r2SCAN gives Sr$_2$Y$_2$Al$_3$TaO$_{12}$ in P1, triclinic a formation energy of -3.4 eV per atom.
r²SCAN+rVV10 predicts that In$_5$BiSe in P$\bar{1}$, triclinic has a formation energy of -0.2 eV per atom.
r2SCAN gives TaNb$_2$C$_2$ in P$\bar{3}$m1, trigonal (NM calculation) a formation energy of -0.6 eV per atom.
r²SCAN+rVV10 gives BiSe2 in C2/m a formation energy of -0.3 eV per atom.
r2SCAN gives ThFe$_2$B$_2$ in Cmmm, orthorhombic a formation energy of -0.2 eV per atom.
r²SCAN+rVV10 gives FeInIrS$_5$ in P$\bar{1}$, triclinic a formation energy of -0.5 eV per atom.
r2SCAN gives CuSc$_2$TaN$_4$ in P2$_1$/c, monoclinic a formation energy of -1.5 eV per atom.
PBEsol predicts that InBi in Pnnm, orthorhombic has a formation energy of 0.1 eV per atom.
r²SCANh predicts that Ba$_2$Sm$_2$ZnMn$_2$FeO$_{10}$ in P$\bar{4}$m2, tetragonal has a formation energy of -2.7 eV per atom.
r²SCAN+U predicts that NiCoIr$_2$O$_6$ in P$\bar{1}$, triclinic has a formation energy of -0.9 eV per atom.
r2SCAN predicts that LaCoHf$_2$N$_4$ in Immm, orthorhombic has a formation energy of -1.6 eV per atom.
r2SCAN gives MgB$_4$O$_7$ in P6$_1$22, hexagonal a formation energy of -2.7 eV per atom.